r2SCAN meta-GGA gives Nb₃SiB [No. 63] (remark: metallic, and in good metals electrons carry most of the heat) a B/G of 1.80, a compressional wave velocity of 7.16 km s⁻¹, a transverse sound velocity of 4.04 km s⁻¹, a mean sound velocity v_m of 4.50 km s⁻¹, a θ_D of 544 K and a theoretical minimum κ_L of 1.4 W/m·K. r2SCAN meta-GGA gives intermetallic La₅Co₂In [No. 71] a Drude plasma energy ħΩ_p of 3.09 eV, a r.m.s. Fermi speed of 3.15 ×10⁵ m/s, a λ × ρ_0 of 17.8 ×10⁻¹⁶ Ω m², a ħω_p,min of 2.38 eV, a Drude plasma energy (maximum over directions) of 3.70 eV and a product of resistivity and electron mean free path along the most favourable axis of 12.6 ×10⁻¹⁶ Ω m². r²SCAN+rVV10 shifted to the HSE06 gap predicts that FeTaTe3 [P21/m] has a refractive index in the long-wavelength limit of 5.43, an optical permittivity ε_opt of 29.4, a refractive index at 589 nm of 3.41, a long-wavelength refractive-index anisotropy of 3.305, a birefringence at 589 nm of 1.268 and an optical absorption edge at 1 μm⁻¹ (direct transitions only) of 0.47 eV. r2SCAN meta-GGA gives Gd₃CdAlS₇ (gadolinium cadmium aluminum sulfide) [No. 173] a rigidity modulus of 33.5 GPa, a Young's modulus of 84.5 GPa, a lateral contraction ratio ν of 0.26, a crystal density of 5.32 g/cm3, an inverse volume compressibility of 59.2 GPa and a universal anisotropy index A^U of 0.12.